Simulation summary

Formula & Symmetry & Theory & Refractive index at long wavelengths & Electronic permittivity & Refractive index at 589 nm & Birefringence at long wavelengths & Birefringence at 589 nm & Abbe number \\
\hline
C$_{5}$H$_{8}$S$_{2}$ & P2$_{1}$/c & r²SCAN+rVV10 shifted to the HSE06 gap & 1.80 & 3.23 & 1.83 & 0.069 & 0.076 & 38 \\